DFT results

PBEsol run on W2Ta2GeSi7 [Pm] finished: average volume per atom = 14 Å³/atom